formula  space group  functional  optical birefringence  refractive index n
Rb2Zn2O3  C2/m  r2SCAN, of the electrons alone, at long wavelengths  0.125  1.873